First-principles data

- amorphous SiO2 of low density, one NH3 molecule, at one cell's bottleneck, in a ring of 8 Si and 8 O atoms, centred 2.74 Å from the nearest atom of the undisturbed glass, closest contact H to O 2.21 Å, at the transition state: r2SCAN+rVV10 (remark: the glass is a bond-switching model; the top is approximate, as no saddle converged) highest harmonic frequency from the guest-only partial Hessian 3600 cm^-1, 2nd largest harmonic wavenumber of the guest species with the host immobilized 3590 cm^-1, 3rd highest harmonic frequency of the guest (host atoms fixed) 3470 cm^-1, harmonic vibrational frequency of the guest's 4th highest mode with the glass atoms frozen 1660 cm^-1, harmonic vibrational frequency of the guest's 5th highest mode with the glass atoms frozen 1640 cm^-1, harmonic vibrational frequency of the guest's 6th highest mode with the glass atoms frozen 1040 cm^-1